Computed values

With r²SCAN, we obtain for LaYCuZn (space group #99) a V/N of 23.4 Å³ per atom. Calculations on BaCdAl₂Si (space group #44) with PET-MAD-S 1.6 (machine-learned potential) yield a lowest q = 0 optical phonon frequency ν_opt (minus sign if imaginary) of 69.36 cm-1.